Calculated properties

[PBEsol on HSE06 geometries] GaN, N vacancy defect neighboring a substitutional Mn impurity at the Ga site, charge +2, spin 3/2, about Cs symmetry, nucleus: Mn with 3 N at 1.90 to 1.91 Å, part of the defect and with the most spin (remark: transition-metal guests' couplings missed their lab check; may be spin-contaminated; the orbital term is left out, and may be large): isotropic ⁵⁵Mn hyperfine coupling a = -8.01 MHz, axial ⁵⁵Mn hyperfine coupling b (A∥ = a + 2b) = -16.9 MHz
[HSE06 hybrid DFT] HfSiO4 in I41/amd, Mn on Hf's site, charge +2, spin 5/2, about Cs symmetry, nucleus: Mn with 6 O at 1.85 to 2.07 Å, part of the defect and with the most spin (remark: transition-metal guests' couplings missed their lab check; the orbital term is left out, and may be large): isotropic ⁵⁵Mn hyperfine coupling a = -85.1 MHz, axial ⁵⁵Mn hyperfine coupling b (A∥ = a + 2b) = 1.75 MHz